| Compound | Case | Method | Remark | 0 K thermochemical threshold energy [eV] |
|---|---|---|---|---|
| process e⁻ + MoCl₅(NiPr₂) → MoCl₅⁻ + NiPr₂ (DEA, gas phase) | - | r2SCAN-D4//ωB97X-D3(BJ) | not checked against measurements | -2.83 |
| gas-phase dissociative ionization e⁻ + W(CO)5(py) → W(CO)4(py)⁺ + CO + 2 e⁻ | py: pyridine | B2GP-PLYP-D3(BJ)//ωB97X-D3(BJ) | not checked against measurements | 9.06 |
| gas-phase ion-pair formation e⁻ + GeMe3(NHMe) → GeMe3⁻ + NHMe⁺ (rearranged) + e⁻ | - | CCSD(T)//ωB97X-D3(BJ) | not checked against measurements | 8.28 |
| gas-phase dissociative electron attachment e⁻ + AsMe2(NEt2) → AsMe2 + NEt2⁻ | - | CCSD(T)//ωB97X-D3(BJ) | not checked against measurements | 1.72 |
| gas-phase dissociative ionization e⁻ + SnMe3(GeH3) → SnMe3 + GeH3⁺ + 2 e⁻ | - | CCSD(T)//ωB97X-D3(BJ) | not checked against measurements | 10.81 |
| gas-phase dissociative ionization e⁻ + VH(vinyl)3 → V(vinyl)3⁺ (rearranged) + H + 2 e⁻ | - | B2GP-PLYP-D3(BJ)//ωB97X-D3(BJ) | not checked against measurements | 8.25 |
| the gas-phase dissociative electron attachment e⁻ + SiF4(NHMe2) → SiF3(NHMe2)⁻ (as loosely held pieces) + F | - | CCSD(T)//ωB97X-D3(BJ) | not checked against measurements | 4.85 |
| gas-phase dissociative ionization e⁻ + ScCl2(NEt2) → ScCl2⁺ + NEt2 + 2 e⁻ | - | PBE0-D3(BJ)//ωB97X-D3(BJ) | not checked against measurements | 10.89 |
| gas-phase dissociative electron attachment e⁻ + BMe2(Me-amd) → BMe2⁻ + Me-amd | Me-amd: N,N'-dimethylacetamidinato | r2SCAN-D4//ωB97X-D3(BJ) | not checked against measurements | 4.91 |
| gas-phase dissociative ionization e⁻ + Ni(allyl)(hfac) → Ni(hfac) + allyl⁺ + 2 e⁻ | hfac: hexafluoroacetylacetonato | r2SCAN-D4//ωB97X-D3(BJ) | not checked against measurements | 11.18 |
| gas-phase dissociative ionization e⁻ + Sn(tBu)(NMe2)3 → Sn(tBu)(NMe2)2 + NMe2⁺ (rearranged) + 2 e⁻ | - | PBE0-D3(BJ)//ωB97X-D3(BJ) | not checked against measurements | 8.17 |
| the gas-phase dissociative electron attachment e⁻ + LaCl2(OtBu) → LaCl2 + OtBu⁻ | - | PBE0-D3(BJ)//ωB97X-D3(BJ) | not checked against measurements | 3.24 |